Simulation summary

formula & system & method & remark & harmonic wavenumber [cm-1] & harmonic wavenumber with D in place of H [cm-1] \\
\hline
α-cristobalite SiO2(101) with 4.9 single silanols per nm² & band of the Si-O stretch of OH bonded to Hf and Si (one mode per cell) at the reacting site before the step O-HfBr3* + H2O → O-HfBr2(OH)* + HBr (earlier: HfBr4 binds at O-H and loses Br as HBr), 1.6 nm² cell & r2SCAN+rVV10 & such values missed their lab check in r2SCAN+rVV10; less sure, as it couples to atoms that were held & 825 & 808 \\